Simulation summary

Zr6GaAl (P-6m2), neutral Zr vacancy (site 2 of 2), 24-atom cell, from the pure elements
functional: rev-vdW-DF2
remark: doubtful: it includes the strain energy of another functional's geometry
E_form: 1.87 eV

CaCuSn (Pnma, #62), neutral Ca interstitial (Caᵢ), pure-element reservoirs, 24-atom supercell
functional: DFT-r2SCAN
E_form: 2.57 eV

Rb₃BiF₆ (R3, #146), neutral F-site vacancy (VF) (site 2 of 2), pure-element reservoirs, 30-atom supercell
functional: r2SCAN+rVV10
E_form: 5.19 eV

PtAgCu₆ (P4/mmm, #123), neutral Pt-on-Ag antisite defect (PtAg), pure-element reservoirs, 32-atom supercell
functional: DFT-r2SCAN
E_form: -1.08 eV

Mg₂ZnSb₂ (P3m1, #156), neutral Zn-site vacancy (VZn), pure-element reservoirs, 45-atom supercell
functional: r2SCAN+D3(BJ)+SOC
remark: doubtful: it includes the strain energy of another functional's geometry
E_form: 0.82 eV

NiGaAlO₄ (Imma, #74), neutral Ga-on-Ni antisite defect (GaNi), pure-element reservoirs, 28-atom supercell
functional: DFT (LDA)
remark: not the ground state; doubtful: it includes the strain energy of another functional's geometry
E_form: -1.71 eV

ordered V₃W₀.₅Mo₀.₅ (Amm2, #38), neutral vanadium-site vacancy (v_V) (site 2 of 4), pure-element reservoirs, 32-atom supercell
functional: optB88-vdW
remark: doubtful: it includes the strain energy of another functional's geometry
E_form: 2.91 eV

SnGe₆STe₆ (Cm, #8), neutral Te-on-Ge antisite defect (TeGe) (site 5 of 6), pure-element reservoirs, 42-atom supercell
functional: DFT (LDA)
remark: doubtful: it includes the strain energy of another functional's geometry
E_form: 1.02 eV